Computed values

Task: estimate the a learned potential (on structures that it relaxed and DFT didn't) result for MgAl2SnN4 in P-421c (ion: Cu, by: interstitial, directions: 1).
Answer: migration barrier for interstitial Cu along the easiest path, by a learned potential 2.08 eV

Task: estimate the a learned potential (on structures that it relaxed and DFT didn't) result for iron indium chromium oxide (FeIn2CrO6) in R3, no. 146 (ion: Cu, by: interstitial, directions: 1).
Answer: migration barrier for interstitial Cu along the easiest path, by a learned potential 1.68 eV

Task: estimate the a learned potential (on structures that it relaxed and DFT didn't) result for Ca3Mg21Mn4O32 in Cmmm (ion: Cu, by: interstitial, directions: 1).
Answer: migration barrier for interstitial Cu along the easiest path, by a learned potential 4.84 eV

Task: estimate the a learned potential (on structures that it relaxed and DFT didn't) result for iron aluminum oxide (FeAl3O6) in R3, no. 146 (ion: Cu, by: interstitial, directions: 1).
Answer: migration barrier for interstitial Cu along the easiest path, by a learned potential 1.17 eV

Q: What does a learned potential (on structures that it relaxed and DFT didn't) give for rhombohedral BiAlO3 (ion: Cu, by: interstitial, directions: 1)?
A: The migration barrier for interstitial Cu along the easiest path, by a learned potential is 1.18 eV.

Task: estimate the a learned potential (on structures that it relaxed and DFT didn't) result for eskolaite (Cr2O3) (ion: Cu, by: interstitial, directions: 1).
Answer: migration barrier for interstitial Cu along the easiest path, by a learned potential 2.99 eV

Q: What does a learned potential (on structures that it relaxed and DFT didn't) give for zinc-blende SiC (ion: Cu, by: interstitial, directions: 1)?
A: The migration barrier for interstitial Cu along the easiest path, by a learned potential is 1.68 eV.

Q: What does a learned potential (on structures that it relaxed and DFT didn't) give for chopinite Mg3(PO4)2 in P2_1/c, no. 14 (ion: Cu, by: interstitial, directions: 1)?
A: The migration barrier for interstitial Cu along the easiest path, by a learned potential is 2.23 eV.